{"compound": "Sn₃CdS₄", "space_group": "P4/mmm", "method": "LDA", "theoretical energy gap [eV]": 0.00}